Computed values

| Compound | System | Theory | Remark | Adsorption energy E_ads (negative = exothermic) [eV] |
|---|---|---|---|---|
| SiMe3Cl adsorbed on amorphous SiO2 with 4.1 OH per nm² | associative (non-dissociative) adsorption at 0.69 nm⁻² | ωB97M-V//r²SCAN+rVV10 | the same calculation in r2SCAN+rVV10 missed its lab check; one small patch, and a learned potential made the glass; the surface is metastable, as it has a lower form | -0.88 |